Simulation summary

transition-state theory on HSE06-D3(BJ)//r2SCAN+rVV10 predicts that the reaction O-H* + HfCpCl3 → O-Hf(C5H5)Cl2* + HCl (HfCpCl3 = trichloro(cyclopentadienyl)hafnium) at a full inhibitor layer of acetic acid (bound by AcOH + OH* → C2H3O2* + H2O; 3.4 per nm²) on OH-terminated amorphous SiO2 (4.1 OH nm⁻²) (1.45 nm² surface unit cell, gas-phase pressure of 10 Pa) (remark: not checked against measurements; an unconfirmed saddle; one patch of a glass that a learned potential made; the slab has a lower form; with estimated vibrations) has a log10 of the rate constant of the reaction from the adsorbed state in s⁻¹ (250 °C) of -3.0.
transition-state theory on optB88-vdW//r2SCAN+rVV10 predicts that the reaction NH2* + benzaldehyde → N=C7H6* + H2O on amorphous Si3N4, surface groups: 4.3 NH2/nm² + 4.3 NH/nm² (1.16 nm² surface unit cell, gas-phase pressure of 10 Pa) (remark: r2SCAN+rVV10 missed its lab check on sticking probabilities; its edge-sharing tetrahedra may be unusually reactive; one patch of a glass that a learned potential made; the saddle may be that of another motion; the slab has a lower form; with estimated vibrations) has a log10 of the rate constant of the reaction from the adsorbed state in s⁻¹ (250 °C) of -5.3.